Calculated properties

anhydrite (CaSO4) (Cmcm), +1.6% uniaxial strain along [100]; mBJ; theoretical bandgap 8.31 eV
Mo₆W (#69), biaxial ε∥ = +0.75%, (001) plane; GGA-PBEsol; lattice parameter a 3.156 Å; b-axis length 4.466 Å; lattice parameter c 30.85 Å; mass per unit volume 11.60 g/cc; average nearest-neighbour interatomic distance 2.708 Å; distance from molybdenum to the closest atom in its first coordination shell 2.705 Å
Ti5C2N3 (C2/m), +0.5% biaxial strain in the (001) plane; GFN1-xTB (tight binding); volume 9.5 A^3/atom
β-ZnNi (#221); GGA-PBE; density of electronic states g(E) within roughly 0.2 eV on either side of the Fermi level 0.578 states/eV per atom; average Fermi velocity 4.813 10⁵ m/s